Calculated properties

* B20 MnSi (P213), (001) surface, 4.5 Å film: GGA-PBE surface energy 2.02 J/m2
* LaMnSi2 (Cmcm), (001) surface plane, 4.0 Å thick: r²SCAN+rVV10 (remark: doubtful: it includes the strain energy of another functional's geometry) surface energy 1.44 J/m2
* YB12 (Fm-3m), (001) surface, 3.7 Å film: GGA-PBE surface energy 3.53 J/m2
* GaTa4Se8 (F-43m), (001) surface plane, 10.3 Å thick: MACE-MPA-0 (machine-learned potential) surface energy 0.27 J/m2
* ordered Mg0.2Cd0.2Hg0.6S (Imm2), (100) surface plane, 8.3 Å thick: GGA-PBEsol surface energy 0.34 J/m2
* ZrNbCN (P3m1), (11-20) surface plane, 4.7 Å thick: GGA-PBEsol surface energy 3.19 J/m2
* CsCrS2 (R-3m), (11-20) surface plane, 5.5 Å thick: PET-OMat-S (machine-learned potential) surface energy 0.24 J/m2
* WC-type NbN (P-6m2), (11-20) surface, 7.4 Å film: vdW-DF (remark: doubtful: it includes the strain energy of another functional's geometry) surface energy 2.92 J/m2
* KMo3S3 (P63/m), (0001) surface, 8.8 Å film: LDA surface energy 1.27 J/m2
* brookite TiO2 (Pbca), (010) surface, 4.6 Å film: PET-OMat-S (machine-learned potential) surface energy 0.59 J/m2 [experiment: TiO2 (brookite, Pbca): mean surface energy 1 J/m² (calorimetry)]
* palladium ditelluride (PdTe2) (Pa-3), (001) surface plane, 10.0 Å thick: PET-OMat-S (machine-learned potential) surface energy 0.22 J/m2
* Ni2In3 (P-3m1), (0001) surface plane, 5.2 Å thick: LDA surface energy 1.24 J/m2
* Ta2NbC3 (P-3m1), (10-10) surface plane, 5.4 Å thick: LDA surface energy 3.87 J/m2
* moncheite (platinum ditelluride), (11-20) surface plane, 6.1 Å thick: GGA-PBEsol surface energy 0.81 J/m2
* ordered W0.25Mo0.75 (R-3m), (0001) surface plane, 5.5 Å thick: GGA-PBE surface energy 3.18 J/m2
* monoclinic HfO2 (P21/c), (001) surface, 7.9 Å film: GGA-PBE surface energy 1.23 J/m2